Calculated properties

- Mg4Ir2Au [I4/mmm]: DFT (r2SCAN) Mg–Au nearest-neighbor distance 2.71 Å, Mg–Ir nearest-neighbor distance 2.71 Å
- Ca4La [R-3m]: DFT (r2SCAN) ΔEf 0.02 eV atom⁻¹